[r²SCAN+rVV10] rhombohedral Ir3S8(02-21) (space group R-3): surface energy per unit area = 1.05 J/m^2